First-principles data

## monoclinic Ga2As2Se3Te3 (space group P2/m, No. 10), +0.5% uniaxial strain along [010]
HSE06 results
DOS near EF (about ±0.2 eV): 0.240 states/eV per atom

## Zr4SiC5 (space group R3m)
LDA results
DOS near EF (about ±0.2 eV): 0.552 states/eV per atom

## tetragonal In4Fe5Mn (space group P4/mmm, No. 123)
LDA results
DOS near EF (about ±0.2 eV): 1.367 states/eV per atom
spin polarization ratio near the Fermi energy: -47.31 %
maximum site-projected spin moment: 1.805 μB
E_MCA (positive: easy axis, negative: easy plane): -0.091 meV/atom
MAE density (easy axis if positive): -1.055 MJ/m³
atomic orbital magnetic moment (most magnetic element): 0.076 μB

## L12-ordered CuAu3
LAK results
remark: doubtful
DOS near EF (about ±0.2 eV): 0.315 states/eV per atom